Computed values

Task: estimate the GGA-PBEsol result for ZrV4N5 (Immm) (on the lattice of ZrTi4N5).
Answer: average DOS within approximately ±0.2 eV of the Fermi level 0.754 states/eV per atom

Task: estimate the revPBE result for HfTiN2 (P4/mmm) (+2% biaxial strain in the (001) plane).
Answer: average volume per atom 11 Å³/atom

Task: estimate the r²SCAN result for AgAuSn (I4/mmm) (uniaxial strain ∥ [110]: -1.5%).
Answer: computed electronic band gap 0.0 eV

Q: What does PET-OMat-S (machine-learned potential) give for AuBiCuSb (P3m1)?
A: The average volume per atom is 23 Å³/atom.